First-principles data

* CuPt-type InAlP2: PBEsol on HSE06 bands + spin-orbit coupling (remark: doubtful) 300 K hole mobility along the crystallographic c axis 60.19 cm2/V·s, μh along the stress axis at 300 K 60.19 cm2/V·s
* SnSiGe2 (P-4m2), pressure: 2 GPa: PBEsol on HSE06 bands + spin-orbit coupling (remark: doubtful) 300 K hole mobility along the crystallographic c axis 3172 cm2/V·s
* AlAsSiS (P3m1): PBEsol on HSE06 bands + spin-orbit coupling (remark: doubtful) 300 K hole mobility along the crystallographic c axis 231.1 cm2/V·s
* SiGe (P-6m2): PBEsol on HSE06 bands + spin-orbit coupling 300 K hole mobility along the crystallographic c axis 2050 cm2/V·s